Computed values

When the band of the Si-Cl stretch of Cl bonded to Si (mixed with the Si-Si stretch of Si bonded to three Cl and Si; one mode per cell) at the reacting site after the step SiCl2(g) + Cl* → SiCl3* (at a surface Si atom) on Cl-passivated Si(001)-2×1 (cell area 2.4 nm²) is calculated with r2SCAN+rVV10 (remark: not checked against measurements; this method's intensities are noisy on Si and Ge, and weak ones by twofold or more; the product may have lower forms), the integrated IR absorption intensity per cell, polarised along the surface normal is 5.1 km/mol. We ran r2SCAN+rVV10 on the band of the rock of CH3 bonded to N (mixed with the antisymmetric deformation of CH3 bonded to N; the highest in wavenumber of 5 such; one mode per cell) at the reacting site after the step O-H* + SiMe2(NMe2)2 → O-SiMe(NMe2)2* + CH4 on OH-terminated α-cristobalite SiO₂(101) with 4.9 single Si-OH groups per nm² (cell area 1.6 nm²) (remark: not checked against measurements; the product may have lower forms) and found that its integrated IR absorption intensity per cell, polarised along the surface normal is 15 km/mol.